HSE06 on r²SCAN geometries gives an O atom (bonded to 1 In, 1 Ga and 1 Zn; 2.59 Å from the defect) at interstitial H (charge -1; as H on metal; nearest metals In at 1.9 Å, In at 2.1 Å, Ga at 3.1 Å, Ga at 3.1 Å and Zn at 3.4 Å) in low-density non-crystalline InGaZnO4 (mass density 5.24 g/cm³) (remark: such values missed their lab check; a learned potential made the glass; usually not the lowest form at this charge) a ¹⁷O quadrupolar coupling constant C_Q of 5.50 MHz.